DFT results

Task: estimate the HSE06 result for the (10-10) surface of HfIrIn (P-62m) (22.1 Å film).
Answer: calculated band gap 0.00 eV

Task: estimate the PET-OMAD-S (machine-learned potential) result for Pt_{Au} (site 4 of 4) in CaAu4Al8Si (P4mm, tetragonal) (1 out of 8).
Answer: substitution energy -1.01 eV

Task: estimate the HSE06+D3(BJ) result for Se_{S}^0 (site 3 of 3) in In5GaSe3S3 (P1, triclinic) (36-site supercell).
Answer: calculated widest gap near the Fermi level 1.466 eV and calculated gap between filled and empty levels 1.466 eV

Task: estimate the vdW-DF3-opt1 result for MgZrIrAl (F-43m, cubic).
Answer: electron effective mass 1.16 m_e

Task: estimate the HSE06 result for F_{i}^0 in elpasolite K2NaCrF6 (30-site supercell) (remark: doubtful).
Answer: calculated widest gap near the Fermi level 3.211 eV

Task: estimate the r2SCAN result for InAl2NP2 (I-4m2).
Answer: hole mass (harmonic mean over directions) 0.270 m_e

Q: What does PBEsol give for Va_{Cu}^0 (site 3 of 4) in AgCu3In (P-1, triclinic) (30-site supercell)?
A: The density of states within about 0.4 eV of the Fermi level is 0.308 states/eV per atom.

Q: What does SevenNet-0 (machine-learned potential) give for PtAu15 (P-6m2)?
A: The elastic constant C44 is 8.93 GPa and the Poisson's ratio (Hill average) is 0.460.

Task: estimate the MS-B86bl result for CePdCd (P-62m, hexagonal).
Answer: magnetic moment 0.31 μB/atom

Task: estimate the r2SCAN result for Va_{Ga}^0 (site 2 of 3) in In4Ga3P7 (Cm, monoclinic) (relative to the pure elements, supercell of 42 atoms).
Answer: formation energy 4.77 eV

Q: What does HSE06 give for the (010) surface of Sc3In2Se6 (C2/m) (5.8 Å film) (remark: doubtful: it includes the strain energy of another functional's geometry)?
A: The surface energy is 0.81 J/m2.

Task: estimate the PBEsol result for the (010) surface of Cu2InSeS2 (Cc) (11.6 Å film).
Answer: work function 5.48 eV

Q: What does LAK give for C40 TiSi2 (P6222, hexagonal)?
A: The density of states within about 0.4 eV of the Fermi level is 0.375 states/eV per atom.

Q: What does r2SCAN give for NbW4Si10 (I4/mmm)?
A: The density of states within about 0.4 eV of the Fermi level is 0.169 states/eV per atom.

Q: What does LDA give for the Cu2HgGeS2Se2(110) surface (Fmm2, orthorhombic) (14.0 Å thick layer)?
A: The work function is 5.11 eV.

Task: estimate the PET-OMat-S (machine-learned potential) result for the Ti3InAl2(110) surface (P4/mmm, tetragonal) (8.1 Å thick layer).
Answer: surface energy 1.42 J/m2